Computed values

formula & system & functional & remark & result \\
\hline
the gas-phase reaction Y(nPr)3 → YH(nPr)2 + propene & - & ωB97M-V//PBE0-D3(BJ) & not checked against measurements; the saddle lies below the separated products & one-step enthalpic barrier at 298 K 66.8 kJ/mol; Gibbs free energy of activation at 298 K and 1 bar (one step) 65 kJ/mol; Gibbs free energy of activation at 500 K and 1 bar (one step) 64 kJ/mol; Gibbs free energy of activation at 700 K and 1 bar (one step) 64 kJ/mol \\
gas-phase reaction Ti(NEt2)4 + H2O → Ti(NEt2)3(OH) + HNEt2 & - & ωB97M(2)//PBE0-D3(BJ) & not checked against measurements; the barrier from the reactants' complex may be much higher & one-step barrier height in enthalpy at 298 K with respect to the free reactants -1.1 kJ/mol \\
gas-phase reaction Ru(C2H5)Cp(CO)2 + Si(NH2)4 → Ru(NH2)Cp(CO)2 + Si(NH2)3(CH2CH3) & second reactant: a molecular model of an amino group; surface modeled: silicon nitride & PW6B95-D3(BJ)//ωB97X-D3(BJ) & not checked against measurements; another of the model's groups binds in the highest saddle, which may lie too low; part of the path wasn't followed, so the barrier may be higher & activation enthalpy at 298 K relative to the separated reactants on the singlet surface 207.9 kJ/mol \\
O-transfer channel of the gas-phase Co(CO)₃ + N₂O reaction leading to CoO(CO)₃ + N₂ & - & CCSD(T)//ωB97X-D3(BJ) & the same calculation in ωB97M-V missed its lab check on activation energies; a lower saddle may exist; its basis overbinds saddles with such heavy atoms, so the barrier is probably too low & Δ‡H at 298 K (quartet path, vs. separated reactants) 139.4 kJ/mol \\
gas-phase reaction Co(EtCp)2 → Co + [CH3][CH2][C]1[CH][CH][CH]([CH]2[CH][CH][CH][C]2[CH2][CH3])[CH]1 & - & ωB97M-V//PBE0-D3(BJ) & this method missed its lab check on main-group barriers; the saddle lies below the separated products; spin-contaminated; a ground state's spin is unsure; a bond opens before this saddle, over an unknown barrier; the products need a change of spin & enthalpy barrier at 298 K for one step 296.6 kJ/mol \\
the gas-phase reaction Zn(acac)2 + HF → ZnF(acac) + Hacac & acac: acetylacetonato & ωB97M-V//PBE0-D3(BJ) & not checked against measurements; the saddle lies below the separated products; the barrier from the reactants' complex may be much higher & one-step barrier height in enthalpy at 298 K with respect to the free reactants 5.2 kJ/mol; Gibbs free energy of activation at 298 K and 1 bar (one step, relative to separated reactants) 44 kJ/mol; Gibbs free energy of activation at 500 K and 1 bar (one step, relative to separated reactants) 72 kJ/mol; Gibbs free energy of activation at 700 K and 1 bar (one step, relative to separated reactants) 100 kJ/mol \\
the gas-phase reaction SnCl4 + H2S → SnCl3(SH) + HCl & - & CCSD(T)//PBE0-D3(BJ) & not checked against measurements; the barrier from the reactants' complex may be much higher & one-step barrier height in enthalpy at 298 K with respect to the free reactants 81.6 kJ/mol \\
gas-phase reaction IrCp(chd) + NH3 → Ir(NH2)(chd) + CpH & chd: 1,3-cyclohexadiene & CCSD(T)//PBE0-D3(BJ) & not checked against measurements; the saddle lies below the separated products; the barrier from the reactants' complex may be much higher & one-step barrier height in enthalpy at 298 K with respect to the free reactants 165.5 kJ/mol \\
the gas-phase reaction Ga(tBu)3 + HF → Ga(tBu)2F + isobutane & - & CCSD(T)//PBE0-D3(BJ) & not checked against measurements; the barrier from the reactants' complex may be much higher & one-step barrier height in enthalpy at 298 K with respect to the free reactants 17.2 kJ/mol \\
gas-phase reaction Se(OMe)2 + H2O → Se(OH)(OMe) + MeOH & - & ωB97M-V//PBE0-D3(BJ) & not checked against measurements; the barrier from the reactants' complex may be much higher & one-step barrier height in enthalpy at 298 K with respect to the free reactants 114.5 kJ/mol; Gibbs free energy of activation at 298 K and 1 bar (one step, relative to separated reactants) 161 kJ/mol; Gibbs free energy of activation at 500 K and 1 bar (one step, relative to separated reactants) 192 kJ/mol; Gibbs free energy of activation at 700 K and 1 bar (one step, relative to separated reactants) 223 kJ/mol \\
the gas-phase reaction Al(Me-amd)I2 → Al(CH3)I2 + CH3NCNCH3 & Me-amd: N,N'-dimethylacetamidinate & r2SCAN-D4//PBE0-D3(BJ) & the same calculation in ωB97M-V missed its lab check on main-group barriers; the saddle lies below the separated products; a bond opens before this saddle, over an unknown barrier & enthalpy barrier at 298 K for one step 235.6 kJ/mol \\
gas-phase reaction InMe2(OiPr) → InMe2(OH) + propene & - & r2SCAN-D4//PBE0-D3(BJ) & not checked against measurements & one-step enthalpic barrier at 298 K 235.6 kJ/mol \\
the gas-phase reaction Ca(Me-amd)2 + H2O → Ca(OH)(Me-amd) + HMe-amd & Me-amd: N,N'-dimethylacetamidinato & CCSD(T)//PBE0-D3(BJ) & not checked against measurements; the saddle lies below the separated products; the reactants first form a complex; the barrier from the reactants' complex may be much higher & one-step barrier height in enthalpy at 298 K with respect to the free reactants -62.0 kJ/mol \\
homogeneous gas-phase silylation step Nb(CH$_{3}$)$_{3}$Cl$_{2}$ + Si$_{2}$H$_{6}$ → Nb(SiH$_{3}$)(CH$_{3}$)$_{3}$Cl + SiH$_{3}$Cl & - & PW6B95-D3(BJ)//ωB97X-D3(BJ) & not checked against measurements & activation enthalpy at 298 K relative to the separated reactants on the singlet surface 144.8 kJ/mol \\
ligand-exchange pathway from NbF$_{5}$ + SiH$_{2}$Cl$_{2}$ to NbClF$_{4}$ + SiH$_{2}$ClF in the gas phase & - & ωB97M-V//ωB97X-D3(BJ) & not checked against measurements & activation enthalpy at 298 K relative to the separated reactants on the singlet surface 38.0 kJ/mol \\
gas-phase reaction SiH2Br2 + NH3 → SiHBr2(NH2) + H2 & - & r2SCAN-D4//PBE0-D3(BJ) & not checked against measurements; the barrier from the reactants' complex may be much higher & one-step barrier height in enthalpy at 298 K with respect to the free reactants 127.0 kJ/mol \\